Calculated properties

At the r²SCAN level, Mg2CdZnS4 (magnesium cadmium zinc sulfide) (space group C2/m, monoclinic) shows a S–neighbour distance averaged over the 6 closest atoms of 2.620 Å.
At the GGA-PBE level, Ta2Nb2C2TeS (space group Pmm2, orthorhombic) (superlattice with a 3 + 3 repeat) shows a S–neighbour distance averaged over the 6 closest atoms of 2.547 Å.
At the GGA-PBEsol level, SnGe3S4 (space group Pm, monoclinic) shows a S–neighbour distance averaged over the 6 closest atoms of 2.756 Å.